DFT results

P1 S4 Sr1 (No. 2), T = 300 K by r2SCAN+rVV10 -> cubic forces at classical thermal displacements percent of harmonic 17, four phonon percent of heat carrying phonons scattering 14, tunnelling percent of conductivity 18